r2SCAN predicts that NiPt3 (space group R-3m) has a volume of 14.4 Å^3/atom.